conversion of surface-bound cyclo[C(CHC)CH(O)CHCHCHCH] to cyclo[C(CHC)CH(O)CCHCHCH] by O adatoms, with OH* as co-product, on Ru(10-15) by optB88-vdW//rev-vdW-DF2 (remark: the same calculation in rev-vdW-DF2 missed its lab check) → barrier height from the separately adsorbed reactants 1.94 eV